{"formula": "sinoite (N2OSi2)", "case": "Er-for-Si substitution", "xc": "HSE", "nearest-neighbour Er–O distance, charge state +3 [Å]": 2.06, "Δr(Er) from the lattice site, q = +3 [Å]": 2.48, "nearest-neighbour Er–O distance, charge state 0 [Å]": 2.03, "Δr(Er) from the lattice site, q = 0 [Å]": 0.78, "nearest-neighbour Er–O distance, charge state -1 [Å]": 2.03, "Δr(Er) from the lattice site, q = -1 [Å]": 0.35}
{"formula": "Cu2O", "sg": "Pn-3m", "case": "Er-for-Cu substitution", "xc": "DD-RSH-CAM", "remark": "this charge state isn't settled", "nearest-neighbour Er–O distance, charge state +2 [Å]": 2.12, "Δr(Er) from the lattice site, q = +2 [Å]": 1.13, "nearest-neighbour Er–O distance, charge state +1 [Å]": 2.12, "Δr(Er) from the lattice site, q = +1 [Å]": 1.06, "nearest-neighbour Er–O distance, charge state 0 [Å]": 2.12, "Δr(Er) from the lattice site, q = 0 [Å]": 1.08}
{"formula": "MgO", "case": "Er-for-Mg substitution", "xc": "r²SCAN", "nearest-neighbour Er–O distance, charge state 0 [Å]": 2.22, "Δr(Er) from the lattice site, q = 0 [Å]": 0.06}
{"formula": "O3PbZr", "sg": "Pbam", "case": "Er-for-Zr substitution", "xc": "r²SCAN", "remark": "this charge state isn't settled", "nearest-neighbour Er–O distance, charge state +1 [Å]": 2.17, "Δr(Er) from the lattice site, q = +1 [Å]": 0.03, "nearest-neighbour Er–O distance, charge state -1 [Å]": 2.15, "Δr(Er) from the lattice site, q = -1 [Å]": 0.04}
{"formula": "HfO2", "sg": "P42/nmc", "case": "Er on Hf's site", "xc": "DD-RSH-CAM", "remark": "this charge state isn't settled", "nearest-neighbour Er–O distance, charge state +1 [Å]": 2.16, "Δr(Er) from the lattice site, q = +1 [Å]": 0.09, "nearest-neighbour Er–O distance, charge state -1 [Å]": 2.23, "Δr(Er) from the lattice site, q = -1 [Å]": 0.00}